Simulation summary

1. RbLiTi4O8 in F-43m: RPBE electronic density of states near the Fermi level (within about 0.4 eV) 0.374 states/eV per atom, near-EF spin polarization 27.79 %, highest spin magnetic moment among all atomic sites 0.268 μ_B
2. Zr5HfCN5 in P3m1, uniaxial strain ∥ [1-100]: +3%: AM05 electronic density of states near the Fermi level (within about 0.4 eV) 0.293 states/eV per atom
3. La2Zn17 in R-3m, uniaxial strain ∥ [1-100]: +1.5%: LDA electronic density of states near the Fermi level (within about 0.4 eV) 0.264 states/eV per atom
4. Au2AgSn3 in R-3c, on the lattice of Au2CuSn3: LDA electronic density of states near the Fermi level (within about 0.4 eV) 0.344 states/eV per atom
5. HfZr4Ti3Si8 in Pm, +1.5% biaxial strain parallel to (001), zero out-of-plane strain: WC electronic density of states near the Fermi level (within about 0.4 eV) 0.385 states/eV per atom
6. HfTi2W3N6 in P3m1, +2% biaxial strain parallel to (0001), zero out-of-plane strain: vdW-DF electronic density of states near the Fermi level (within about 0.4 eV) 0.410 states/eV per atom
7. HfMo2N3 in C2/m, under biaxial strain of +0.8% in the (010) plane: PBEsol electronic density of states near the Fermi level (within about 0.4 eV) 0.352 states/eV per atom, strain energy Es 2.910 meV atom⁻¹, avg. in-plane stress (+ = tension) 5.363 GPa
8. WMo7N8 in P-6m2: PBEsol (remark: doubtful: the average over energy may be far from the value at the Fermi level itself, and can even change the other way) electronic density of states near the Fermi level (within about 0.4 eV) 0.394 states/eV per atom
9. LaOs4Sb12 in Im-3, at 6 GPa: PBE (remark: doubtful) electronic density of states near the Fermi level (within about 0.4 eV) 0.314 states/eV per atom
10. Ba2MnHgS4 in P4/mmm, ferromagnetic order: PBE electronic density of states near the Fermi level (within about 0.4 eV) 0.211 states/eV per atom, near-EF spin polarization -60.55 %, highest spin magnetic moment among all atomic sites 3.656 μ_B
11. Bi2Sr2CaCu2O8 in I4/mmm, at 3 GPa: optB88-vdW electronic density of states near the Fermi level (within about 0.4 eV) 0.163 states/eV per atom
12. Hf6TaC7 in R-3m: PBEsol electronic density of states near the Fermi level (within about 0.4 eV) 0.191 states/eV per atom
13. Sn13Si3 in P3m1: PBEsol electronic density of states near the Fermi level (within about 0.4 eV) 0.144 states/eV per atom
14. NbTi3O8 in Pmm2: PBE (remark: doubtful) electronic density of states near the Fermi level (within about 0.4 eV) 0.335 states/eV per atom
15. NbMo7N8 in P3m1: PBEsol electronic density of states near the Fermi level (within about 0.4 eV) 0.436 states/eV per atom
16. HfTaNbC3 in P-3m1, P-3m1 ordered phase, 33% dissimilar pairs: PBE electronic density of states near the Fermi level (within about 0.4 eV) 0.300 states/eV per atom, energy difference ΔE with respect to the P3m1 ordered configuration 2.863 meV atom⁻¹
17. SnPbGeSi in Pmm2: PBEsol electronic density of states near the Fermi level (within about 0.4 eV) 0.102 states/eV per atom
18. Hf3ZrN2 in Cc: PBE electronic density of states near the Fermi level (within about 0.4 eV) 0.437 states/eV per atom, energy difference ΔE with respect to the Amm2 ordered configuration -0.184 meV atom⁻¹
19. Mg6AuAg in P4/mmm, P4/mmm ordered phase, 67% dissimilar pairs: PBE+D4 electronic density of states near the Fermi level (within about 0.4 eV) 0.303 states/eV per atom
20. Hf2NbTiO8 in P-42m, +0.75% biaxial strain in the (001) plane: LDA (remark: doubtful) electronic density of states near the Fermi level (within about 0.4 eV) 0.375 states/eV per atom
21. Ta4CN in P-3: PBEsol electronic density of states near the Fermi level (within about 0.4 eV) 0.327 states/eV per atom, energy difference ΔE with respect to the P31m ordered configuration -5.816 meV atom⁻¹
22. PtCo2NiSi8 in C2/m: LDA electronic density of states near the Fermi level (within about 0.4 eV) 0.209 states/eV per atom
23. Pb3CdTe4 in I4/mmm: r²SCAN electronic density of states near the Fermi level (within about 0.4 eV) 0.199 states/eV per atom, energy difference ΔE with respect to the P4/mmm ordered configuration -0.558 meV atom⁻¹
24. ZrTiV2Co4Si4 in Pm, under biaxial strain of +1% in the (001) plane: PBE electronic density of states near the Fermi level (within about 0.4 eV) 0.830 states/eV per atom, strain energy Es 2.560 meV atom⁻¹, avg. in-plane stress (+ = tension) 3.168 GPa